| Formula | Space group | Theory | Result |
|---|---|---|---|
| hexagonal TiCuSn | P6$_3$mc | DFT (r2SCAN) | electrons per atom (filled shells, Ti 3d) 3.0; band centre from the Fermi level (filled shells, Ti 3d) -1.76 eV; electrons per atom (filled shells, Cu 3d) 9.7; band centre from the Fermi level (filled shells, Cu 3d) -3.85 eV; electrons per atom (filled shells, Sn 5s) 1.4; band centre from the Fermi level (filled shells, Sn 5s) -8.59 eV |
| orthorhombic barium digermanide | - | DFT (r2SCAN) | electrons per atom (filled shells, Ba 5p) 6.0; band centre from the valence band top (filled shells, Ba 5p) -13.59 eV; electrons per atom (filled shells, Ge 4s) 1.6; band centre from the valence band top (filled shells, Ge 4s) -7.33 eV; electrons per atom (filled shells, Ge 4p) 3.1; band centre from the valence band top (filled shells, Ge 4p) -2.11 eV |
| trigonal CdIrAsO$_6$ | P-31c | DFT (r2SCAN) | electrons per atom (filled shells, As 4p) 1.1; band centre from the Fermi level (filled shells, As 4p) -6.83 eV; electrons per atom (filled shells, O 2p) 4.9; band centre from the Fermi level (filled shells, O 2p) -4.30 eV |
| monoclinic Tl$_2$MoCl$_2$F$_4$ | C2/m | r2SCAN+U | electrons per atom (filled shells, Tl 6s) 1.9; band centre from the valence band top (filled shells, Tl 6s) -3.03 eV; electrons per atom (filled shells, Tl 6p) 0.5; band centre from the valence band top (filled shells, Tl 6p) -3.36 eV; electrons per atom (filled shells, Mo 4d) 3.6; band centre from the valence band top (filled shells, Mo 4d) -3.74 eV |
| monoclinic C$_6$H$_5$Cl$_2$NO | P2$_1$/c | r2SCAN+rVV10 | electrons per atom (filled shells, C 2p) 2.5; band centre from the valence band top (filled shells, C 2p) -5.56 eV; electrons per atom (filled shells, H 1s) 0.6; band centre from the valence band top (filled shells, H 1s) -6.45 eV; electrons per atom (filled shells, O 2p) 4.5; band centre from the valence band top (filled shells, O 2p) -4.44 eV |
| tetragonal CuAlGeS$_4$ | I-4 | DFT (r2SCAN) | electrons per atom (filled shells, S 3p) 4.7; band centre from the valence band top (filled shells, S 3p) -3.30 eV |
| monoclinic AgZn$_4$Ga | C2/m | DFT (r2SCAN) | electrons per atom (filled shells, Ag 4d) 9.8; band centre from the Fermi level (filled shells, Ag 4d) -5.54 eV; electrons per atom (filled shells, Zn 3d) 10; band centre from the Fermi level (filled shells, Zn 3d) -7.85 eV; electrons per atom (filled shells, Ga 4s) 1.6; band centre from the Fermi level (filled shells, Ga 4s) -6.75 eV |
| Zr4AuInC2 | P-6m2 | DFT (r2SCAN) | electrons per atom (filled shells, Zr 4d) 2.9; band centre from the Fermi level (filled shells, Zr 4d) -2.54 eV; electrons per atom (filled shells, Au 5d) 9.6; band centre from the Fermi level (filled shells, Au 5d) -4.78 eV; electrons per atom (filled shells, In 5s) 1.2; band centre from the Fermi level (filled shells, In 5s) -5.21 eV |
| orthorhombic Ti$_3$Cu$_4$Si$_4$ | Immm | DFT (r2SCAN) | electrons per atom (filled shells, Ti 3d) 3.0; band centre from the Fermi level (filled shells, Ti 3d) -2.01 eV; electrons per atom (filled shells, Cu 3d) 9.7; band centre from the Fermi level (filled shells, Cu 3d) -4.38 eV; electrons per atom (filled shells, Si 3p) 3.4; band centre from the Fermi level (filled shells, Si 3p) -4.03 eV |
| monoclinic Fr$_2$In$_2$As$_2$O | C2/m | r2SCAN+rVV10 | electrons per atom (filled shells, As 4p) 4.0; band centre from the valence band top (filled shells, As 4p) -1.47 eV; electrons per atom (filled shells, O 2p) 5.1; band centre from the valence band top (filled shells, O 2p) -2.49 eV |
| C10H10BaO8S2 | C2/c | r2SCAN+rVV10 | electrons per atom (filled shells, O 2p) 4.9; band centre from the valence band top (filled shells, O 2p) -3.51 eV; electrons per atom (filled shells, S 3p) 1.5; band centre from the valence band top (filled shells, S 3p) -6.95 eV |
| orthorhombic Ca$_2$Pt$_9$Al$_{16}$ | Immm | DFT (r2SCAN) | electrons per atom (filled shells, Pt 5d) 9.1; band centre from the Fermi level (filled shells, Pt 5d) -4.42 eV; electrons per atom (filled shells, Al 3p) 2.2; band centre from the Fermi level (filled shells, Al 3p) -4.11 eV |
| trigonal Ta$_3$CrAl$_2$C$_2$ | P3m1 | DFT (r2SCAN) | electrons per atom (filled shells, C 2p) 3.3; band centre from the Fermi level (filled shells, C 2p) -5.01 eV |
| Ba4GdPt3O12 | C2/m | DFT (r2SCAN) | electrons per atom (filled shells, Ba 5p) 5.9; band centre from the Fermi level (filled shells, Ba 5p) -11.61 eV; electrons per atom (filled shells, Gd 5d) 1.4; band centre from the Fermi level (filled shells, Gd 5d) -3.22 eV; electrons per atom (filled shells, Gd 4f) 7.1; band centre from the Fermi level (filled shells, Gd 4f) -2.46 eV |
| K2NaSbCl6 | P21/c | r2SCAN+rVV10 | electrons per atom (filled shells, K 3p) 6.0; band centre from the valence band top (filled shells, K 3p) -12.10 eV; electrons per atom (filled shells, Sb 5s) 2.0; band centre from the valence band top (filled shells, Sb 5s) -6.85 eV; electrons per atom (filled shells, Sb 5p) 1.9; electrons per atom (filled shells, Cl 3p) 5.6 |
| cubic TiNiRhGa | F-43m | DFT (r2SCAN) | electrons per atom (filled shells, Ga 4s) 1.2; band centre from the Fermi level (filled shells, Ga 4s) -7.80 eV; electrons per atom (filled shells, Ga 4p) 2.6; band centre from the Fermi level (filled shells, Ga 4p) -3.84 eV |
| Hf3Ni3PdAs4 | Pm | DFT (r2SCAN) | electrons per atom (filled shells, Hf 5d) 3.1; band centre from the Fermi level (filled shells, Hf 5d) -3.37 eV; electrons per atom (filled shells, Ni 3d) 8.9; band centre from the Fermi level (filled shells, Ni 3d) -2.32 eV; electrons per atom (filled shells, Pd 4d) 9.1; band centre from the Fermi level (filled shells, Pd 4d) -4.10 eV |
| orthorhombic Sc$_3$Cu | Cmcm | DFT (r2SCAN) | electrons per atom (filled shells, Sc 3d) 1.9; band centre from the Fermi level (filled shells, Sc 3d) -1.15 eV; electrons per atom (filled shells, Cu 3d) 9.6; band centre from the Fermi level (filled shells, Cu 3d) -3.58 eV |
| monoclinic Ti$_2$FeRu$_4$RhB$_2$ | P2/m | DFT (r2SCAN) | electrons per atom (filled shells, Ti 3d) 2.7; band centre from the Fermi level (filled shells, Ti 3d) -2.27 eV; electrons per atom (filled shells, Fe 3d) 6.4; band centre from the Fermi level (filled shells, Fe 3d) -3.52 eV; electrons per atom (filled shells, Ru 4d) 7.3; band centre from the Fermi level (filled shells, Ru 4d) -2.93 eV |
| monoclinic Y$_2$Cr$_4$Ge$_3$C$_3$ | C2/c | DFT (r2SCAN) | electrons per atom (filled shells, C 2p) 3.3; band centre from the Fermi level (filled shells, C 2p) -3.80 eV |
| tetragonal Mg$_4$NiCu$_3$ | P4/mmm | DFT (r2SCAN) | electrons per atom (filled shells, Ni 3d) 9.1; band centre from the Fermi level (filled shells, Ni 3d) -1.47 eV; electrons per atom (filled shells, Cu 3d) 9.9; band centre from the Fermi level (filled shells, Cu 3d) -3.21 eV |
| orthorhombic SrRhZn | Pnma | DFT (r2SCAN) | electrons per atom (filled shells, Rh 4d) 9.0; band centre from the Fermi level (filled shells, Rh 4d) -1.57 eV; electrons per atom (filled shells, Zn 3d) 10; band centre from the Fermi level (filled shells, Zn 3d) -6.93 eV |
| Ra2LaCu2CoO7 | Pmmm | r2SCAN+U | electrons per atom (filled shells, Co 3d) 7.1; band centre from the valence band top (filled shells, Co 3d) -3.63 eV; electrons per atom (filled shells, O 2p) 5.1; band centre from the valence band top (filled shells, O 2p) -2.36 eV |
| orthorhombic TaWB$_3$ | Cmcm | DFT (r2SCAN) | electrons per atom (filled shells, Ta 5d) 4.0; band centre from the Fermi level (filled shells, Ta 5d) -5.04 eV; electrons per atom (filled shells, W 5d) 5.0; band centre from the Fermi level (filled shells, W 5d) -4.31 eV; electrons per atom (filled shells, B 2p) 2.5; band centre from the Fermi level (filled shells, B 2p) -6.53 eV |